Relaxed structures from a DFT study of Al on Ga's site at the Ga core of the 30° Shockley partial in GaAs (F-43m)

They can include metastable forms and reference structures, such as a clean host or a free molecule. Learned potentials proposed many of the starting structures, and made any amorphous part.

The defect in the dipole's cell (AlAs288Ga287, charge -2), relaxed in r2SCAN:
576
Lattice="21.4436 -19.6645 0.9696 20.3312 19.6645 -0.8532 0 0 16.0337" pbc="T T T"
As 12.494 9.404 -0.366
Ga 28.729 10.24 -0.282
As 17.193 6.129 -0.191
As 24.153 6.126 -0.154
Ga 19.512 6.94 -0.155
Ga 26.459 6.944 -0.205
As 19.491 9.395 -0.165
As 26.431 9.394 -0.206
Ga 14.828 10.213 -0.238
Ga 21.808 10.212 -0.156
As 14.854 12.674 -0.207
Ga 24.217 3.674 -0.101
As 21.814 12.667 -0.118
Ga 17.187 13.486 -0.131
Ga 24.128 13.491 -0.143
As 24.16 15.943 -0.066
Ga 15.155 0.391 0.033
As 17.248 15.941 -0.043
Ga 19.58 16.776 -0.013
As 12.893 -0.437 0.062
Ga 26.858 -2.857 0.232
Ga 12.953 -2.892 0.263
As 31.642 -3.586 0.392
Ga 10.732 -6.252 0.471
Ga 31.623 -6.068 0.491
As 10.718 -3.847 0.474
As 8.399 -6.994 0.606
Ga 6.133 -2.871 0.743
Ga 34.002 -2.818 0.858
As 6.215 -0.409 0.933
Ga 3.958 0.42 0.979
As 41.2 -0.425 1.111
Ga 38.921 0.413 1.167
As 4.227 2.876 1.213
As 34.178 -0.374 1.266
Ga 6.595 3.666 1.289
As 6.642 6.134 1.375
Ga 34.495 3.751 1.505
As 34.53 6.19 1.537
Ga 8.987 6.924 1.546
Ga 11.328 10.253 1.611
As 11.415 2.794 1.672
As 32.19 3.008 1.671
As 13.686 6.122 1.712
Ga 29.909 7.003 1.674
As 29.895 9.439 1.697
Ga 13.727 3.658 1.783
Ga 27.679 3.682 1.85
As 27.623 6.137 1.791
Ga 16.011 6.94 1.798
As 16 9.399 1.78
As 22.964 9.391 1.844
Ga 18.325 10.212 1.836
Ga 25.274 10.209 1.808
As 25.269 12.657 1.844
As 9.515 -0.612 1.946
As 18.432 2.855 1.898
As 25.382 2.857 1.907
Ga 20.741 3.67 1.912
As 20.68 6.124 1.857
Ga 22.992 6.939 1.851
As 18.342 12.669 1.875
Ga 20.663 13.489 1.896
As 23.219 -0.419 2.043
As 30.034 -0.412 1.951
Ga 11.703 0.358 2.045
Ga 18.576 0.404 2.044
Ga 25.517 0.405 2.007
As 20.712 15.944 1.981
Ga 23.032 16.779 1.964
As 16.288 -0.419 2.073
As 18.727 -16.788 2.212
Ga 21.043 -15.959 2.181
As 21.043 -3.686 2.183
Ga 16.4 -2.87 2.198
Ga 23.353 -2.871 2.186
As 21.108 -13.503 2.253
Ga 16.502 -12.667 2.311
Ga 23.431 -12.686 2.265
As 16.505 -10.219 2.332
As 23.452 -10.228 2.289
Ga 18.814 -9.405 2.288
Ga 25.777 -9.415 2.334
As 18.791 -6.953 2.268
As 25.768 -6.957 2.304
Ga 14.157 -6.151 2.336
Ga 21.101 -6.138 2.252
As 14.111 -3.702 2.272
As 28.049 -3.679 2.28
Ga 30.37 -2.826 2.32
Al 32.172 0.653 2.293
Ga 28.093 -6.136 2.374
As 30.45 -10.259 2.477
Ga 11.883 -9.44 2.457
As 11.87 -7.007 2.477
As 32.792 -6.934 2.532
Ga 9.556 -2.964 2.461
Ga 7.242 -6.186 2.63
As 7.255 -3.752 2.698
Ga 35.134 -6.151 2.755
As 35.188 -3.693 2.845
Ga 37.545 -2.891 2.94
Ga 7.535 0.384 2.93
As 2.822 -0.42 2.974
Ga 0.546 0.418 3.034
As 37.779 -0.437 3.153
Ga 35.5 0.367 3.259
As 7.788 2.831 3.298
As 35.614 2.856 3.463
Ga 10.165 3.586 3.6
As 10.163 6.076 3.583
Ga 33.38 6.995 3.562
As 12.495 9.407 3.643
Ga 31.086 3.847 3.701
As 31.051 6.262 3.68
Ga 12.49 6.929 3.69
Ga 28.74 10.233 3.724
As 14.93 2.846 3.828
As 28.842 2.862 3.842
As 17.191 6.125 3.818
Ga 26.465 6.952 3.801
As 19.491 9.394 3.842
As 26.435 9.401 3.801
Ga 14.826 10.22 3.772
As 14.848 12.684 3.804
As 21.915 2.854 3.927
Ga 17.246 3.669 3.882
Ga 24.216 3.672 3.906
As 24.159 6.126 3.853
Ga 19.51 6.939 3.854
Ga 21.808 10.213 3.852
As 21.818 12.667 3.889
Ga 17.181 13.489 3.882
Ga 24.133 13.492 3.864
As 24.175 15.946 3.94
Ga 22.053 0.402 4.035
Ga 28.919 0.382 3.988
As 17.236 15.945 3.976
Ga 19.567 16.777 4
As 12.806 -0.442 4.108
As 19.76 -0.417 4.051
As 26.631 -0.42 4.052
Ga 15.094 0.395 4.055
As 22.185 -16.784 4.177
Ga 17.578 -15.964 4.234
Ga 24.521 -15.959 4.192
As 17.573 -3.689 4.204
As 24.531 -3.692 4.214
Ga 19.872 -2.868 4.175
Ga 26.847 -2.864 4.249
As 17.641 -13.506 4.299
As 24.588 -13.5 4.271
Ga 19.953 -12.685 4.266
Ga 26.925 -12.693 4.337
As 19.968 -10.228 4.29
Ga 15.349 -9.406 4.346
Ga 22.285 -9.412 4.289
As 15.326 -6.96 4.33
As 22.268 -6.957 4.266
Ga 17.629 -6.139 4.272
Ga 24.587 -6.145 4.292
Ga 12.943 -2.89 4.275
As 13.05 -10.236 4.437
As 26.953 -10.227 4.352
As 29.298 -6.934 4.405
As 31.657 -3.582 4.399
Ga 29.287 -9.41 4.456
Ga 10.7 -6.169 4.483
Ga 31.628 -6.066 4.498
As 10.664 -3.726 4.489
As 8.396 -6.992 4.613
Ga 6.162 -2.894 4.745
Ga 32.238 0.65 4.816
Ga 34.039 -2.84 4.855
As 6.312 -0.432 4.898
Ga 4.031 0.413 4.967
As 41.154 -0.423 5.137
Ga 38.867 0.412 5.207
As 4.242 2.873 5.216
As 34.363 -0.428 5.281
Ga 6.602 3.671 5.29
As 6.646 6.137 5.378
Ga 34.505 3.752 5.487
As 34.537 6.19 5.542
As 32.226 2.966 5.645
Ga 8.99 6.923 5.554
Ga 11.327 10.254 5.62
As 11.394 2.796 5.679
As 13.681 6.115 5.723
Ga 29.905 7.011 5.712
As 29.893 9.445 5.719
Ga 13.72 3.648 5.796
Ga 27.67 3.686 5.828
As 27.619 6.141 5.799
Ga 16.007 6.936 5.806
As 15.999 9.396 5.786
Ga 18.325 10.209 5.843
Ga 25.274 10.207 5.817
As 18.436 2.856 5.906
As 25.375 2.857 5.916
Ga 20.744 3.67 5.921
As 20.682 6.124 5.864
Ga 22.993 6.938 5.857
As 22.964 9.39 5.851
As 18.345 12.665 5.88
As 25.267 12.654 5.855
Ga 20.666 13.488 5.901
As 30.245 -0.347 5.956
Ga 18.589 0.404 6.036
Ga 25.483 0.403 6.04
As 20.718 15.943 5.982
Ga 23.038 16.781 5.965
As 16.305 -0.421 6.055
As 23.195 -0.422 6.065
Ga 11.588 0.361 6.086
As 18.716 -16.788 6.224
Ga 21.036 -15.959 6.193
As 21.039 -3.687 6.194
Ga 16.403 -2.873 6.198
Ga 23.348 -2.873 6.197
As 21.105 -13.502 6.263
Ga 16.505 -12.665 6.317
Ga 23.428 -12.682 6.275
As 16.506 -10.217 6.342
As 23.453 -10.224 6.297
Ga 18.814 -9.404 6.298
Ga 25.78 -9.41 6.344
As 18.79 -6.953 6.279
As 25.776 -6.95 6.312
Ga 14.161 -6.153 6.338
Ga 21.099 -6.139 6.263
As 14.115 -3.705 6.274
As 28.073 -3.659 6.285
Ga 30.397 -2.779 6.317
Ga 11.883 -9.441 6.45
Ga 28.104 -6.121 6.38
As 30.451 -10.26 6.486
As 11.871 -7.008 6.451
As 32.789 -6.932 6.543
Ga 7.24 -6.192 6.642
Ga 9.539 -2.97 6.557
As 7.241 -3.759 6.726
Ga 35.129 -6.147 6.775
As 35.173 -3.688 6.878
Ga 37.526 -2.878 6.96
As 9.573 -0.604 7.019
As 2.849 -0.418 6.952
Ga 0.571 0.417 7.016
Ga 7.398 0.397 6.962
As 37.701 -0.419 7.204
Ga 35.408 0.443 7.333
As 7.765 2.834 7.308
As 35.599 2.901 7.481
Ga 10.155 3.577 7.617
As 10.158 6.069 7.595
Ga 33.376 6.988 7.567
Ga 31.085 3.732 7.676
As 31.07 6.182 7.679
Ga 12.486 6.926 7.698
As 12.494 9.405 7.651
Ga 28.729 10.24 7.734
As 14.939 2.843 7.836
As 28.812 2.886 7.84
As 17.193 6.129 7.826
Ga 26.459 6.944 7.812
As 26.431 9.394 7.811
Ga 14.827 10.213 7.779
As 14.854 12.675 7.809
Ga 28.994 0.44 7.913
As 21.914 2.852 7.938
Ga 17.248 3.673 7.888
Ga 24.217 3.673 7.915
As 24.153 6.125 7.863
Ga 19.512 6.94 7.861
As 19.491 9.395 7.851
Ga 21.808 10.212 7.86
As 21.814 12.667 7.898
Ga 17.187 13.486 7.885
Ga 24.128 13.491 7.874
As 26.695 -0.409 8.03
Ga 15.155 0.391 8.05
As 17.249 15.942 7.973
As 24.16 15.943 7.951
Ga 19.58 16.776 8.004
As 12.893 -0.438 8.079
As 19.738 -0.418 8.067
Ga 22.031 0.4 8.053
As 22.191 -16.785 8.181
Ga 17.578 -15.958 8.249
Ga 24.526 -15.96 8.195
As 17.564 -3.688 8.214
As 24.54 -3.685 8.22
Ga 19.865 -2.869 8.185
Ga 26.858 -2.857 8.249
As 17.64 -13.501 8.309
As 24.59 -13.501 8.276
Ga 19.953 -12.683 8.276
Ga 26.928 -12.698 8.345
As 19.971 -10.226 8.298
Ga 22.287 -9.41 8.298
As 15.318 -6.962 8.341
As 22.273 -6.954 8.274
Ga 17.621 -6.139 8.281
Ga 24.592 -6.14 8.299
Ga 12.953 -2.892 8.279
As 13.037 -10.233 8.445
As 26.953 -10.231 8.36
Ga 15.342 -9.41 8.355
As 29.294 -6.935 8.414
As 31.641 -3.584 8.409
Ga 29.286 -9.41 8.463
Ga 10.732 -6.252 8.488
Ga 31.623 -6.066 8.508
As 10.718 -3.847 8.49
As 8.4 -6.995 8.622
Ga 6.133 -2.871 8.759
Ga 33.998 -2.806 8.877
As 6.215 -0.408 8.95
Ga 3.958 0.42 8.995
As 41.201 -0.425 9.128
Ga 38.921 0.412 9.182
As 4.227 2.876 9.23
As 34.16 -0.364 9.297
Ga 6.595 3.666 9.306
As 6.642 6.134 9.392
Ga 34.489 3.746 9.524
As 34.529 6.187 9.555
Ga 8.987 6.925 9.563
Ga 11.328 10.253 9.628
As 11.415 2.794 9.688
As 32.189 2.997 9.693
As 13.686 6.122 9.729
Ga 29.909 7.003 9.689
As 29.894 9.439 9.714
Ga 13.727 3.658 9.8
As 27.622 6.138 9.808
Ga 16.011 6.94 9.814
As 16 9.399 9.797
Ga 25.274 10.209 9.824
As 18.432 2.855 9.915
As 25.381 2.857 9.924
Ga 20.741 3.67 9.929
Ga 27.678 3.683 9.866
As 20.68 6.124 9.874
Ga 22.991 6.939 9.867
As 22.964 9.391 9.86
Ga 18.325 10.212 9.853
As 18.342 12.669 9.891
As 25.269 12.657 9.86
Ga 20.664 13.489 9.913
As 9.515 -0.612 9.96
As 30.04 -0.407 9.971
Ga 25.516 0.404 10.022
As 20.713 15.944 9.997
Ga 23.033 16.779 9.98
As 16.288 -0.419 10.089
As 23.219 -0.419 10.059
Ga 11.702 0.358 10.062
Ga 18.576 0.404 10.06
As 18.727 -16.788 10.228
Ga 21.042 -15.959 10.198
As 21.043 -3.686 10.2
Ga 16.4 -2.87 10.215
Ga 23.353 -2.871 10.203
As 21.108 -13.503 10.27
Ga 16.5 -12.668 10.328
Ga 23.431 -12.685 10.282
As 16.505 -10.219 10.349
As 23.452 -10.228 10.306
Ga 18.813 -9.405 10.305
As 18.791 -6.954 10.285
As 25.768 -6.957 10.321
Ga 21.101 -6.139 10.269
As 14.11 -3.702 10.289
As 28.051 -3.678 10.297
Ga 30.371 -2.819 10.335
Ga 25.777 -9.415 10.351
Ga 14.157 -6.151 10.352
Ga 28.093 -6.135 10.391
Ga 32.167 0.657 10.393
As 30.45 -10.259 10.494
Ga 11.883 -9.44 10.473
As 11.87 -7.007 10.494
As 32.793 -6.933 10.548
Ga 9.556 -2.963 10.478
Ga 7.243 -6.186 10.646
As 7.255 -3.752 10.714
Ga 35.135 -6.15 10.771
As 35.189 -3.692 10.859
Ga 7.536 0.383 10.946
Ga 37.546 -2.891 10.956
As 2.824 -0.42 10.991
Ga 0.548 0.418 11.05
As 37.783 -0.437 11.17
Ga 35.503 0.365 11.264
As 7.788 2.831 11.315
As 35.616 2.853 11.478
Ga 10.165 3.586 11.617
As 10.163 6.076 11.6
Ga 33.381 6.996 11.577
Ga 31.083 3.852 11.707
As 31.051 6.266 11.697
Ga 12.49 6.929 11.706
As 12.495 9.406 11.66
Ga 28.739 10.234 11.74
As 14.931 2.847 11.845
As 17.191 6.125 11.835
Ga 26.464 6.953 11.818
As 26.434 9.402 11.818
Ga 14.826 10.219 11.788
As 14.848 12.683 11.82
As 21.915 2.854 11.944
As 28.841 2.864 11.858
Ga 17.246 3.669 11.898
Ga 24.216 3.673 11.922
As 24.159 6.126 11.87
Ga 19.51 6.939 11.87
As 19.491 9.394 11.859
Ga 21.808 10.213 11.869
As 21.818 12.667 11.906
Ga 17.182 13.488 11.899
Ga 24.133 13.492 11.881
Ga 28.912 0.383 11.995
As 17.237 15.944 11.992
As 24.175 15.946 11.957
Ga 19.569 16.776 12.017
As 12.806 -0.441 12.125
As 19.759 -0.417 12.068
As 26.627 -0.42 12.069
Ga 15.094 0.395 12.072
Ga 22.051 0.402 12.051
As 22.185 -16.784 12.194
Ga 17.578 -15.964 12.25
Ga 24.521 -15.959 12.208
As 17.573 -3.689 12.221
As 24.531 -3.692 12.231
Ga 19.871 -2.868 12.192
As 17.642 -13.506 12.315
As 24.588 -13.5 12.288
Ga 19.953 -12.685 12.282
As 19.969 -10.228 12.307
Ga 22.285 -9.412 12.306
As 15.326 -6.959 12.347
As 22.268 -6.957 12.283
Ga 17.628 -6.139 12.288
Ga 24.587 -6.145 12.309
Ga 12.943 -2.89 12.292
Ga 26.847 -2.865 12.265
Ga 26.925 -12.693 12.354
As 26.953 -10.227 12.368
Ga 15.349 -9.406 12.363
As 29.298 -6.934 12.421
As 31.657 -3.583 12.414
As 13.05 -10.236 12.454
Ga 29.287 -9.41 12.473
Ga 10.7 -6.169 12.5
Ga 31.628 -6.067 12.514
As 10.664 -3.725 12.505
As 8.396 -6.991 12.63
Ga 6.162 -2.894 12.761
Ga 34.038 -2.846 12.869
As 6.313 -0.432 12.915
Ga 32.25 0.653 12.877
Ga 4.032 0.413 12.984
As 41.158 -0.423 13.153
Ga 38.873 0.413 13.22
As 4.242 2.873 13.233
As 34.371 -0.432 13.292
Ga 6.603 3.671 13.307
As 6.646 6.137 13.395
Ga 34.511 3.753 13.5
As 34.538 6.191 13.558
Ga 8.99 6.923 13.571
Ga 11.328 10.253 13.637
As 11.394 2.796 13.696
As 32.227 2.978 13.656
As 13.681 6.115 13.74
Ga 29.903 7.015 13.727
As 29.892 9.447 13.735
Ga 13.72 3.648 13.813
Ga 27.669 3.687 13.844
As 27.618 6.142 13.816
Ga 16.008 6.936 13.823
As 15.999 9.396 13.803
Ga 25.274 10.207 13.834
As 18.436 2.856 13.923
As 25.374 2.858 13.933
Ga 20.743 3.67 13.938
As 20.682 6.124 13.881
Ga 22.993 6.939 13.874
As 22.963 9.39 13.868
Ga 18.325 10.209 13.86
As 18.345 12.665 13.897
As 25.267 12.654 13.872
Ga 20.666 13.488 13.919
As 30.239 -0.35 13.965
As 20.718 15.943 14
Ga 23.038 16.781 13.983
As 16.305 -0.421 14.072
As 23.192 -0.422 14.081
Ga 11.589 0.361 14.103
Ga 18.589 0.405 14.053
Ga 25.479 0.404 14.056
As 18.717 -16.788 14.24
Ga 21.037 -15.959 14.209
As 21.039 -3.687 14.211
Ga 16.403 -2.872 14.215
Ga 23.348 -2.873 14.214
As 21.106 -13.502 14.28
Ga 16.507 -12.665 14.333
Ga 23.429 -12.682 14.292
As 23.453 -10.223 14.314
Ga 18.814 -9.404 14.315
As 18.79 -6.953 14.296
As 25.777 -6.949 14.328
Ga 21.099 -6.139 14.28
As 14.115 -3.705 14.291
As 28.074 -3.659 14.301
Ga 30.399 -2.783 14.333
As 16.506 -10.217 14.358
Ga 25.781 -9.41 14.36
Ga 14.161 -6.153 14.355
Ga 28.105 -6.121 14.397
As 30.451 -10.261 14.503
Ga 11.882 -9.44 14.466
As 11.871 -7.007 14.468
As 32.789 -6.933 14.559
Ga 9.54 -2.97 14.574
Ga 7.24 -6.192 14.659
As 7.242 -3.759 14.743
Ga 35.13 -6.15 14.791
As 35.176 -3.691 14.892
Ga 37.528 -2.88 14.976
As 9.574 -0.604 15.037
As 2.849 -0.418 14.969
Ga 0.571 0.417 15.034
Ga 7.397 0.397 14.98
As 37.709 -0.42 15.217
Ga 35.422 0.443 15.34
As 7.764 2.834 15.324
As 35.601 2.901 15.496
Ga 10.155 3.576 15.634
As 10.158 6.069 15.612
Ga 33.377 6.989 15.583
Ga 31.082 3.74 15.689
As 31.069 6.188 15.694
Ga 12.486 6.926 15.715
Ga 28.988 0.44 15.926
As 14.939 2.843 15.853
As 28.813 2.886 15.856
Ga 17.248 3.673 15.905
As 26.691 -0.409 16.044
As 21.914 2.853 15.955
As 19.738 -0.417 16.084
Ga 22.031 0.4 16.07
As 22.191 -16.784 16.198
Ga 24.527 -15.96 16.212
As 17.564 -3.688 16.231
As 24.54 -3.685 16.237
Ga 19.865 -2.869 16.202
Ga 17.581 -15.958 16.264
As 17.641 -13.501 16.326
As 24.59 -13.501 16.292
Ga 19.954 -12.683 16.292
As 19.971 -10.226 16.315
Ga 22.288 -9.41 16.315
As 22.273 -6.954 16.291
Ga 17.622 -6.139 16.298
Ga 24.592 -6.14 16.315
Ga 26.928 -12.698 16.362
As 26.953 -10.231 16.377
Ga 15.342 -9.41 16.372
As 15.318 -6.961 16.357
As 29.294 -6.935 16.431
As 13.038 -10.232 16.462
Ga 29.286 -9.411 16.48
